Simulation summary

* amorphous ZrO2 sandwiched between TiN(001) electrodes with 5.2 additional O atoms/nm², model's only Ti atom bonded to four N and two O in the electrode in a stack: PBEsol on r²SCAN geometries (remark: atoms' shifts narrowly missed their lab check; one small model of the interface) initial-state ΔEB(Ti 2p) relative to the mean EB inside the electrode 1.03 eV
* amorphous Ta2O5 sandwiched between TiN(001) electrodes with 5.2 additional O atoms/nm², model's only Ti atom bonded to five N in the electrode in a stack: PBEsol on r²SCAN geometries (remark: atoms' shifts narrowly missed their lab check; one small model of the interface) initial-state ΔEB(Ti 2p) relative to the mean EB inside the electrode 0.23 eV